Benchmark for KH4F5 (I41/a)

Lattice constant a. Calculations give 6.276 Å with DFT-PBEsol and 6.37 Å with DFT-HSE06. Measurements give 6.384 Å (scheelite type, single crystal, single-crystal X-ray diffraction).

Lattice constant c. Calculations give 12.95 Å with DFT-PBEsol. In the lab it is 13.227 Å (scheelite type, single crystal, single-crystal X-ray diffraction).

Density. Calculations give 1.86 g/cm³ with DFT-r2SCAN, 1.67 g/cm³ with DFT-PBE and 1.93 g/cm³ with r2SCAN+rVV10. Measurements give 1.7 g/cm³ (scheelite type, single crystal, X-ray density, single-crystal X-ray diffraction).